1. freestanding (110)-oriented nonpolar Pbcn Hf0.5Zr0.5O2 thin film with a thickness of 4 cation layers, indices in the a, b, c = 5.0, 5.7, 5.2 Å setting, Hf/Zr alternating plane by plane, after adsorption of 3 H2O per side per 39 Å² cell: r²SCAN+rVV10 (remark: not checked against measurements; it may have no barrier to the lower form; some molecules are loosely bound and turn easily; sensitive to the arrangement of H; only metastable) average net cation charge from Bader analysis in cation layer 1, counted from the termination with the higher vacuum level 2.69 e, average net cation charge from Bader analysis in cation layer 2, counted from the termination with the higher vacuum level 2.68 e, average net cation charge from Bader analysis in cation layer 3, counted from the termination with the higher vacuum level 2.68 e, average net cation charge from Bader analysis in cation layer 4, counted from the termination with the higher vacuum level 2.69 e
2. free-standing (11-20) film of 8 cation layers cut from hexagonal (P-3m1) La2O3, indices for (a, b, c) = (3.9, 3.9, 6.1) Å, 2 HF(ads) per 41 Å² on each side: r²SCAN+rVV10 (remark: not checked against measurements) avg. cation Bader charge, cation layer no. 1 from surface, avg. of both faces 2.19 e, avg. cation Bader charge, cation layer no. 2 from surface, avg. of both faces 2.12 e, avg. cation Bader charge, cation layer no. 3 from surface, avg. of both faces 2.09 e, avg. cation Bader charge, cation layer no. 4 from surface, avg. of both faces 2.08 e
3. freestanding (111)-oriented nonpolar Pbcn HfO2 thin film with a thickness of 5 cation layers, planes indexed in a 4.9 × 5.7 × 5.2 Å lattice, strained by -1.5% along both in-plane axes, bare surfaces: r²SCAN+rVV10 (remark: not checked against measurements; it may have no barrier to the lower form; only metastable) average net cation charge from Bader analysis in cation layer 1, counted from the termination with the higher vacuum level 2.61 e, average net cation charge from Bader analysis in cation layer 2, counted from the termination with the higher vacuum level 2.66 e, average net cation charge from Bader analysis in cation layer 3, counted from the termination with the higher vacuum level 2.66 e, average net cation charge from Bader analysis in cation layer 4, counted from the termination with the higher vacuum level 2.66 e, average net cation charge from Bader analysis in cation layer 5, counted from the termination with the higher vacuum level 2.63 e
4. (0001)-cut slab of B4 (wurtzite, P63mc) GaN with 7 cationic layers and vacuum on both sides, 2×2 cell, adsorbates: OH⁻ (positive face) and H⁺ (negative face), coverage 3 per 35 Å² on each face: r²SCAN+rVV10 (remark: not checked against measurements) average cation Bader charge in cation layer 1 (counted from the positive polar surface) 1.74 e, average cation Bader charge in cation layer 2 (counted from the positive polar surface) 1.66 e, average cation Bader charge in cation layer 3 (counted from the positive polar surface) 1.62 e, average cation Bader charge in cation layer 4 (counted from the positive polar surface) 1.62 e, average cation Bader charge in cation layer 5 (counted from the positive polar surface) 1.62 e, average cation Bader charge in cation layer 6 (counted from the positive polar surface) 1.62 e